With DFT-PBEsol, we obtain for Cu₂SnS₂Se (space group Cmc2₁, orthorhombic) a bulk modulus of 73 GPa. With DFT-r2SCAN, we obtain for hafnium germanide (HfGe) (space group Immm, orthorhombic) a bulk modulus of 127 GPa. Calculations on InOBr (space group Pmmn, orthorhombic) (in the TlOBr lattice) with PBEsol+D3(BJ) yield a bulk modulus of 28 GPa. Calculations on ordered Mg₀.₂Zn₀.₈S₀.₆Se₀.₄ (space group Imm2, orthorhombic) with DFT-HSE06 yield a bulk modulus of 66 GPa. With MACE-MPA-0 (machine-learned potential), we obtain for HfCuGeSi (space group P4/nmm, tetragonal) a bulk modulus of 125 GPa. With MACE-MPA-0 (machine-learned potential), we obtain for tantalum vanadium carbide (Ta₄VC₄) (space group I4/m, tetragonal) a bulk modulus of 256 GPa. With HSE06+D3(BJ), we obtain for SrBi₄O₆Br₂ (space group I4/mmm, tetragonal) a bulk modulus of 57 GPa. With SevenNet-l3i5 (machine-learned potential), we obtain for MnCu₃ intermetallic (space group Pm-3m, cubic) (remark: not the ground state) a bulk modulus of 130 GPa. Calculations on Au₃Mg₄ intermetallic (space group I4/mmm, tetragonal) with PET-OMat-S (machine-learned potential) yield a bulk modulus of 64 GPa. With DFT-PBEsol, we obtain for CaInAsS (space group R3m) a bulk modulus of 46 GPa. Calculations on VCu (space group P4/mmm) (on the lattice of VRh) with PET-OMat-S (machine-learned potential) yield a bulk modulus of 114 GPa. With MACE-MPA-0 (machine-learned potential), we obtain for zinc lead tin oxide (ZnPbSn₂O₆) (space group R3, rhombohedral) a bulk modulus of 141 GPa. With DFT-r2SCAN, we obtain for BaAg2 (space group Cmmm) a bulk modulus of 37 GPa. Calculations on NbNi7 (space group P-6m2) with DFT-r2SCAN yield a bulk modulus of 226 GPa. Calculations on Ta3Au2 (space group I4/mmm) with MACE-MPA-0 (machine-learned potential) yield a bulk modulus of 198 GPa. Calculations on Hf₂Mo intermetallic (space group C2/m, monoclinic) with SevenNet-l3i5 (machine-learned potential) (remark: doubtful: it relaxed to a cell whose proportions differ from the given one's by over 8%) yield a bulk modulus of 141 GPa.